Simulation summary

a-Si3N4 with 4.3 NH2/nm² and 4.3 NH/nm², reaction C11H19O2* + H2 → Hthd + H* at a full inhibitor layer of 2,2,6,6-tetramethyl-3,5-heptanedione (enol) (bound by Hthd + NH2* → C11H19O2* + NH3; 1.7 per nm²), 1.16 nm² cell, gas at 10 Pa | transition-state theory on optB88-vdW//r²SCAN+rVV10 (remark: r2SCAN+rVV10 missed its lab check on layers' densities and losses; crowded by its periodic images; its edge-sharing tetrahedra may be unusually reactive; one patch of a glass that a learned potential made; the slab has a lower form) | log10 of the reverse rate constant in s⁻¹ (250 °C) -2.2 | log10 of the reaction probability per collision (250 °C) -22.6
clean (001) surface of C54-type TiSi2, reaction [C2H5O]* + MoO2Cl2 → Cl* + [C2H5O]MoO2Cl at a full inhibitor layer of ethanol (bound by EtOH → C2H5O* + H*; 5.1 per nm²), 1.57 nm² cell, gas at 10 Pa | transition-state theory on r²SCAN+rVV10 (remark: not checked against measurements; from a constrained structure, not a true saddle; other bonds change too; the slab has a lower form; the top may be a constrained point on the way into the layer; with estimated vibrations) | log10 of the reverse rate constant in s⁻¹ (400 °C) 8.0